Calculated properties

We ran isotropic Eliashberg theory in r2SCAN on SrPtAl3 intermetallic [No. 107] and found that its T_c obtained from the isotropic Eliashberg equations with the r²SCAN functional is 0.1 K.